Q: What does transition-state theory on rev-vdW-DF2//r2SCAN+rVV10 give for the reaction Ru(EtCp)(NC4H4) → C11H12NRu* + H* (by C-H scission; Ru(EtCp)(NC4H4) = (ethylcyclopentadienyl)(pyrrolyl)ruthenium) at a full inhibitor layer of butanethiol (bound by BuSH → C4H9S* + ½ H2; 6.1 per nm²), less one molecule per cell, on Cu(111) (clean surface) (1.48 nm² cell, gas at 10 Pa) (remark: not checked against measurements; with estimated vibrations)?
A: The Arrhenius activation energy of the reaction from the adsorbed state at 250 °C is 2.98 eV, the log10(k/s⁻¹) from the adsorbed state at 250 °C is -15.0, the base-10 logarithm of the reverse rate coefficient in s⁻¹ at 250 °C is 8.7 and the log10 of the reaction probability at 250 °C is -28.9.

Task: estimate the transition-state theory on r2SCAN+rVV10 result for the reaction [C4H9S]* + Y(MeCp)3 → MeCp* + [C4H9S]Y(MeCp)2 (Y(MeCp)3 = tris(methylcyclopentadienyl)yttrium) at a full inhibitor layer of butanethiol (bound by BuSH + OH* → C4H9S* + H2O; 3.3 per nm²) on amorphous HfO2 with 6.7 OH/nm² (1.19 nm² cell, gas at 10 Pa) (remark: not checked against measurements; crowded by its periodic images; from a constrained structure, not a true saddle; one patch of a glass that a learned potential made; with estimated vibrations).
Answer: Arrhenius activation energy of the reaction from the adsorbed state at 250 °C 1.19 eV, log10 of the prefactor of the reaction from the adsorbed state in s⁻¹ at 250 °C 11.1 and log10(k/s⁻¹) from the adsorbed state at 250 °C -0.3

Task: estimate the transition-state theory on optB88-vdW//r2SCAN+rVV10 result for the reaction MoO2(acac)2 → C10H13MoO6* + H* (by C-H scission; MoO2(acac)2 = bis(acetylacetonato)dioxomolybdenum) at a full inhibitor layer of bis(dimethylamino)dimethylsilane (bound by SiMe2(NMe2)2 → SiC4H12N* + C2H6N*; 1.3 per nm²), less one molecule per cell, on W(110) (clean surface) (1.48 nm² cell, gas at 10 Pa) (remark: not checked against measurements; with estimated vibrations).
Answer: Arrhenius activation energy of the reaction from the adsorbed state at 250 °C 0.43 eV, log10(k/s⁻¹) from the adsorbed state at 250 °C 9.0, base-10 logarithm of the reverse rate coefficient in s⁻¹ at 250 °C 4.8 and log10 of the reaction probability at 250 °C 0.0

Q: What does transition-state theory on r2SCAN+rVV10 give for the reaction [C4H9S]* + AlEt3 → Et* + [C4H9S]AlEt2 (AlEt3 = triethylaluminium) at a full inhibitor layer of butanethiol (bound by BuSH → C4H9S* + ½ H2; 5.7 per nm²) on Ru(0001) (clean surface) (1.57 nm² cell, gas at 10 Pa) (remark: not checked against measurements; from a constrained structure, not a true saddle; with estimated vibrations)?
A: The Arrhenius activation energy of the reaction from the adsorbed state at 250 °C is 3.15 eV, the log10 of the prefactor of the reaction from the adsorbed state in s⁻¹ at 250 °C is 10.7, the log10(k/s⁻¹) from the adsorbed state at 250 °C is -19.7 and the log10 of the reaction probability at 250 °C is -33.0.

Q: What does transition-state theory on rev-vdW-DF2//r2SCAN+rVV10 give for the reaction MoO2Cl2 → MoO2Cl* + Cl* at a full inhibitor layer of 1,3-diisopropylimidazol-2-ylidene (bound by IiPr → C9H15N2* + ½ H2; 1.7 per nm²), less one molecule per cell, on bare TiN(100) (1.78 nm² cell, gas at 10 Pa) (remark: not checked against measurements; its electronic state is in doubt; with estimated vibrations)?
A: The Arrhenius activation energy of the reaction from the adsorbed state at 400 °C is 0.92 eV, the log10(k/s⁻¹) from the adsorbed state at 400 °C is 6.3, the base-10 logarithm of the reverse rate coefficient in s⁻¹ at 400 °C is 10.1 and the log10(forward TOF / s⁻¹) at 400 °C, without the back reaction is 4.2.

Q: What does transition-state theory on ωB97M-V//r2SCAN+rVV10 give for the reaction O-H* + GaMe3 → O-GaMe2* + CH4 (GaMe3 = trimethylgallium) at a full inhibitor layer of (dimethylamino)trimethylsilane (bound by SiMe3(NMe2) + H* → SiC3H9* + C2H7N; 2.8 per nm²), less one molecule per cell, on amorphous SiO2 with 4.1 OH/nm² (1.45 nm² cell, gas at 10 Pa) (remark: not checked against measurements; one patch of a glass that a learned potential made; the slab has a lower form; with estimated vibrations)?
A: The Arrhenius activation energy of the reaction from the adsorbed state at 250 °C is 0.98 eV, the log10(k/s⁻¹) from the adsorbed state at 250 °C is 3.7, the base-10 logarithm of the reverse rate coefficient in s⁻¹ at 250 °C is -9.3, the Ea for desorption of the gaseous product (Arrhenius, 250 °C) is 0.10 eV, the log10 k_des (k_des in s⁻¹) for the gaseous product at 250 °C is 12.4 and the log10 of the reaction probability at 250 °C is -9.3.